First-principles data

formula & functional & remark & density [g/cm³] & Young's modulus [GPa] & mean coordination of the cations & mean bond length [Å] & formation energy [eV/atom] \\
\hline
amorphous HfAlZrOx (Hf:Al:Zr = 37:36:27) & r2SCAN+rVV10 & a learned potential made the glass & 6.492 & 144.823 & 5.863 & 2.031 & -3.537 \\
amorphous SnInHfOx (Sn:In:Hf = 39:38:23) & r2SCAN+rVV10 & a learned potential made the glass & 7.309 & 123.475 & 5.870 & 2.108 & -2.234 \\